Simulation summary

Crystal	Space group	Method	Result	expt.
zincblende GaP	F4̄3m, No. 216	GGA-PBEsol	density 4.165 g/cc; average nearest-neighbor distance 2.354 Å; a-axis lattice constant 5.435 Å; average nearest-neighbor distance at the 4-coordinate P site 2.354 Å	density = 4.13 g/cm³ (zincblende, 300 K), a = 5.45 Å (zincblende, table headed low temperature)
trigonal In₂AlAs₃	P3m1, No. 156	GGA-PBEsol	density 5.053 g/cc; average nearest-neighbor distance 2.542 Å; a-axis lattice constant 4.209 Å; unit-cell edge length c 10.31 Å; average nearest-neighbor distance at the 4-coordinate As site 2.579 Å	-